Calculated properties

amorphous Si$_3$N$_4$ with NH$_2$ and NH surface densities of 4.3 and 4.3 nm⁻², respectively, C atom (bonded to H and 2 C; one of 3 alike) of intact adsorbed pyridine, coverage 0.86 per nm² / r2SCAN ΔSCF on r2SCAN+rVV10 geometries (remark: not checked against measurements; one small patch, and a learned potential made the glass; the surface is metastable, as it has a lower form; less sure, as electrons probably drifted into a level that the hole pulls down) / core-level C 1s binding-energy shift (relative to C bonded to H and 2 C in gaseous pyridine, 1.39 and 1.39 Å from its heavy neighbours) -1.00 eV / final-state (screening) part of the C 1s shift (relative to C bonded to H and 2 C in gaseous pyridine, 1.39 and 1.39 Å from its heavy neighbours) -1.42 eV
oxygen vacancy near the a-HfO$_2$/a-In$_2$O$_3$ interface, 1.6 Å into the amorphous In2O3 from interface 2, at a site bonded to 4 In / r2SCAN (remark: one site in one model; shallow levels aren't counted; a nearby site is lower; a lower state of another sort isn't counted; a lower structure may be missing) / Fermi-level-independent charge state in the band gap of amorphous In$_2$O$_3$ 2 e
orthorhombic HfSi (Pnma, No. 62), (100) slab, outer planes as cut: Si/Hf/Hf/Si at depths of 0.0/0.9/1.9/2.8 Å, axes: 6.9 × 3.8 × 5.2 Å / RPBE//rev-vdW-DF2 (remark: not checked against measurements) / electron work function 4.69 eV
amorphous Al2O3, reaction Al-O + HF → Al-F + H-O of one molecule with one Al-O bond, lowest found in a search over such bonds / r2SCAN+rVV10 (remark: barely checked against measurements; a learned potential made the glass; probably about 0.2 eV too low, to judge by coupled cluster on molecules; the search is unsure in glasses with a metal; the molecule may have easier ways to react) / TS energy (relative to the isolated molecule and bare glass) -0.57 eV
amorphous InGaZnO4 with 6.9 OH per nm², N atom (in C8H25N4Zr; bonded to H, 2 C and Zr) of reacted Zr(NMe2)4 (turned into C8H25N4Zr (with H from the slab, on Ga and O)), coverage 0.86 per nm² / PBEsol ΔSCF on r2SCAN+rVV10 geometries (remark: not checked against measurements; one small patch, and a learned potential made the glass; the surface is metastable, as it has a lower form; other products may be lower) / nitrogen 1s binding energy minus that of nitrogen bonded to 2 carbon atoms and one zirconium atom in gaseous Zr(NMe2)4 1.83 eV
reaction Ru(EtCp)* → Ru* + (EtCp)* on Al-terminated RuAl(100) / harmonic transition-state theory on optB88-vdW//rev-vdW-DF2 (remark: the same calculation in rev-vdW-DF2 missed its lab check on barriers; no saddle, and the path may rise further) / log10 of the forward rate coefficient in s⁻¹ at 200 °C -2.9 / log10 of the forward rate coefficient in s⁻¹ at 300 °C -0.1 / log10 of the forward rate coefficient in s⁻¹ at 400 °C 1.9 / log10 of the reverse rate constant in s⁻¹ at 300 °C, per site at unit coverages 11.3
gaseous TaCl4(OSiH3), name: tetrachloro(siloxo)tantalum / ωB97M-V without VV10//ωB97X-D3(BJ) (remark: not checked against measurements) / average static electronic dipole polarizability 19.4 Å³
HBr-covered Ge(100), 0.8 molecules/nm² adsorbed on the clean p(2×2) buckled-dimer reconstruction, 1.28 nm² cell / rev-vdW-DF2//r2SCAN+rVV10 (remark: r2SCAN+rVV10 missed its lab check on level shifts) / change in the vacuum level from the unmodified surface, with potentials aligned deep in the slab 0.26 eV
cubic Cr$_3$Si (Pm$\bar{3}$n, No. 223), Si randomly substituted for Cr, 6.2 per 100 lattice sites, or 8% of the Cr sites / PBEsol / d$_{min}$(Si–Si) 2.29 Å / shortest Si–Cr distance 2.22 Å / d$_{min}$(Cr–Cr) 2.18 Å
Ag_Si in CoSi$_2$(111) (Si-terminated, top-plane site) / RPBE on rescaled rev-vdW-DF2 geometries (remark: the same calculation in rev-vdW-DF2 missed its lab check on pure metals; the thin clean slab is slightly more stable with its upper planes slid) / E$_{sub}$ (Ag replacing Si, solid Ag and Si as references) 1.14 eV / segregation energy ΔE$_{seg}$ referenced to a like site 6.1 Å beneath the surface (negative values favour this site) -1.07 eV
4H-SiC (P6$_3$mc, No. 186), selenium on the carbon site (SeC), in its lowest form at each charge / r2SCAN (remark: not checked against measurements) / defect relaxation volume in charge state +1 at E$_F$ = E$_{VBM}$ 14.2 Å³ / defect relaxation volume in charge state +1 at E$_F$ = E$_{CBM}$ 14.5 Å³ / sensitivity of the defect formation energy to biaxial tensile strain in the (001) plane, charge state +1, electron chemical potential at the VBM -410 meV/% / strain derivative of the defect formation energy for uniaxial stress along [100] (tensile strain positive), charge state +1, E$_F$ at the VBM, minimum over defect orientations -168 meV/% / upper limit over orientations of the formation energy vs. tensile strain slope, uniaxial stress along [100], charge +1, Fermi energy at the valence band edge -156 meV/%
N migration along the Σ5 (210)[001] symmetric tilt grain boundary in fcc Rh / r2SCAN (remark: this method missed its lab check) / relative energy of substitutional N, referenced to the most stable N state there 0.45 eV / energy of interstitial N above the most favourable N configuration there 0.00 eV